NiAl (space group Pm-3m), under uniaxial tension along [100], all other stress components relaxed by DFT-r2SCAN -> elastic strain energy per atom under a tensile strain of 15% 56.0 meV per atom, elastic strain energy per atom under a tensile strain of 17.5% 72.0 meV per atom, elastic strain energy per atom under a tensile strain of 20% 89.5 meV per atom, elastic strain energy per atom under a tensile strain of 22.5% 108.8 meV per atom, elastic strain energy per atom under a tensile strain of 25% 129.7 meV per atom, elastic strain energy per atom under a tensile strain of 27.5% 153.6 meV per atom
Si (space group Fd-3m), ordered substitutional alloy with Ti occupying 1/16 of the Si sites, Si15Ti (F-43m), uncharged cell, stretched in the [111] direction with all other strains free to relax by DFT-r2SCAN -> elastic strain energy per atom under a tensile strain of 15% 176.3 meV per atom, elastic strain energy per atom under a tensile strain of 17.5% 229.7 meV per atom, elastic strain energy per atom under a tensile strain of 18.4% 250.4 meV per atom, elastic strain energy per atom under a tensile strain of 20% 284.1 meV per atom, elastic strain energy per atom under a tensile strain of 22.5% 335.7 meV per atom
Cu (space group Fm-3m), in tension along [100], other stresses relaxed by DFT-r2SCAN (remark: past the first instability in r2SCAN) -> elastic strain energy per atom under a tensile strain of 25% 211.3 meV per atom, elastic strain energy per atom under a tensile strain of 25.6% 220.8 meV per atom, elastic strain energy per atom under a tensile strain of 26.2% 230.8 meV per atom, elastic strain energy per atom under a tensile strain of 27.5% 250.9 meV per atom, elastic strain energy per atom under a tensile strain of 30% 292.3 meV per atom, elastic strain energy per atom under a tensile strain of 32.5% 334.9 meV per atom
InP (space group F-43m), under uniaxial tension along [111], all other stress components relaxed by DFT-r2SCAN -> elastic strain energy per atom under a tensile strain of 15% 171.9 meV per atom, elastic strain energy per atom under a tensile strain of 16.4% 198.9 meV per atom, elastic strain energy per atom under a tensile strain of 17.5% 220.4 meV per atom, elastic strain energy per atom under a tensile strain of 18.8% 244.3 meV per atom, elastic strain energy per atom under a tensile strain of 20% 267.2 meV per atom
Ga2O3 (space group C2/m), β-gallia-type structure, axes b < c < a, β = 104°, in shear on (100) along [001], other stresses relaxed by DFT-r2SCAN -> deformation energy (1.4% strain in shear) 0.6 meV per atom, deformation energy (3.5% strain in shear) 3.4 meV per atom, deformation energy (7% strain in shear) 13.7 meV per atom, deformation energy (10.5% strain in shear) 30.9 meV per atom, deformation energy (14% strain in shear) 55.0 meV per atom, deformation energy (17.5% strain in shear) 85.6 meV per atom
GaN (space group P63mc), wurtzite structure, in shear on (11-22) along [-1-123], other stresses relaxed by DFT-r2SCAN -> deformation energy (1.4% strain in shear) 0.9 meV per atom, deformation energy (3.5% strain in shear) 5.5 meV per atom, deformation energy (7% strain in shear) 21.9 meV per atom, deformation energy (10.5% strain in shear) 48.5 meV per atom, deformation energy (14% strain in shear) 84.0 meV per atom, deformation energy (17.5% strain in shear) 127.3 meV per atom
W (space group Im-3m), in uniaxial strain normal to (110), lateral lattice held by DFT-r2SCAN -> elastic strain energy per atom under a tensile strain of 1.2% 3.7 meV per atom, elastic strain energy per atom under a tensile strain of 3% 22.6 meV per atom, elastic strain energy per atom under a tensile strain of 6% 85.0 meV per atom, elastic strain energy per atom under a tensile strain of 9% 179.5 meV per atom, elastic strain energy per atom under a tensile strain of 12% 298.0 meV per atom, elastic strain energy per atom under a tensile strain of 15% 433.3 meV per atom
LiTaO3 (space group R3c), LiNbO3-type, uniaxial tension along [2-1-10], other stress components relaxed by DFT-r2SCAN -> elastic strain energy per atom under a tensile strain of 10% 55.5 meV per atom, elastic strain energy per atom under a tensile strain of 12.5% 76.3 meV per atom, elastic strain energy per atom under a tensile strain of 15% 96.8 meV per atom
HfN (space group Fm-3m), under uniaxial tension along [100], all other stress components relaxed by DFT-r2SCAN -> elastic strain energy per atom under a tensile strain of 1% 2.1 meV per atom, elastic strain energy per atom under a tensile strain of 2.5% 12.3 meV per atom, elastic strain energy per atom under a tensile strain of 5% 43.8 meV per atom, elastic strain energy per atom under a tensile strain of 7.5% 89.2 meV per atom
GaAs (space group F-43m), ordered substitutional alloy with Cd occupying 1/8 of the Ga sites, Ga7CdAs8 (F-43m), uncharged cell, stretched in the [111] direction with all other strains free to relax by DFT-r2SCAN -> elastic strain energy per atom under a tensile strain of 15% 144.3 meV per atom, elastic strain energy per atom under a tensile strain of 16.2% 164.6 meV per atom, elastic strain energy per atom under a tensile strain of 17.5% 183.6 meV per atom
SiC (space group P63mc), 4H, (11-22)[-1-123] shear, all other stress components relaxed by DFT-r2SCAN -> deformation energy (21% strain in shear) 230.0 meV per atom, deformation energy (24.5% strain in shear) 301.9 meV per atom, deformation energy (28% strain in shear) 379.0 meV per atom, deformation energy (31.5% strain in shear) 459.3 meV per atom, deformation energy (33.2% strain in shear) 500.2 meV per atom, deformation energy (34.1% strain in shear) 520.4 meV per atom
AlN (space group P63mc), ordered substitutional alloy with C occupying 1/8 of the Al sites, wurtzite-type, uncharged Al7CN8 cell in space group P3m1, [0001] tensile loading with all other stresses relaxed to zero by DFT-r2SCAN (remark: run without spin, though a magnetic state lies lower at the highest stress) -> elastic strain energy per atom under a tensile strain of 1% 0.9 meV per atom, elastic strain energy per atom under a tensile strain of 2.5% 5.9 meV per atom, elastic strain energy per atom under a tensile strain of 5% 23.9 meV per atom, elastic strain energy per atom under a tensile strain of 6.2% 37.3 meV per atom, elastic strain energy per atom under a tensile strain of 7.5% 53.4 meV per atom, elastic strain energy per atom under a tensile strain of 8.1% 62.2 meV per atom
HfO2 (space group P21/c), monoclinic baddeleyite, a < b < c, β = 100°, under negative hydrostatic pressure by DFT-r2SCAN -> strain energy at 0.8% mean linear strain 4.1 meV per atom, strain energy at 1.4% mean linear strain 12.9 meV per atom, strain energy at 1.7% mean linear strain 19.0 meV per atom, strain energy at 2% mean linear strain 26.2 meV per atom, strain energy at 2.5% mean linear strain 40.3 meV per atom, strain energy at 3% mean linear strain 56.4 meV per atom
MoSi2 (space group I4/mmm), C11b-type structure, fully relaxed shear deformation in the (110)[1-11] system by DFT-r2SCAN -> deformation energy (1.4% strain in shear) 1.6 meV per atom, deformation energy (3.5% strain in shear) 9.9 meV per atom, deformation energy (7% strain in shear) 39.2 meV per atom, deformation energy (10.5% strain in shear) 86.5 meV per atom, deformation energy (14% strain in shear) 149.6 meV per atom, deformation energy (17.5% strain in shear) 225.2 meV per atom
CoSi2 (space group Fm-3m), fluorite-type structure, in compression along [111], other stresses relaxed by DFT-r2SCAN (remark: past the first instability in r2SCAN) -> energy increase ΔE over the unstrained state at 19.3% compressive strain 571.0 meV per atom, energy increase ΔE over the unstrained state at 19.7% compressive strain 599.1 meV per atom, energy increase ΔE over the unstrained state at 20% compressive strain 617.6 meV per atom, energy increase ΔE over the unstrained state at 20.5% compressive strain 649.4 meV per atom, energy increase ΔE over the unstrained state at 21% compressive strain 680.6 meV per atom, energy increase ΔE over the unstrained state at 22% compressive strain 737.1 meV per atom
Al (space group Fm-3m), in tension along [100], other stresses relaxed by DFT-r2SCAN -> elastic strain energy per atom under a tensile strain of 15% 89.7 meV per atom, elastic strain energy per atom under a tensile strain of 17.5% 116.9 meV per atom